Calculated properties

With PBEsol+D3, we obtain for Se3S5 [No. 1] (remark: doubtful: it includes the strain energy of another functional's geometry) an enthalpy of mixing ΔH_mix with respect to pure C2221 selenium and C2221 sulfur of 23.50 meV/atom.